LDA run on Mn2GeCl6 (space group P-31m) finished: lowest zone-center optical phonon frequency (negative if imaginary) = 50.85 cm^-1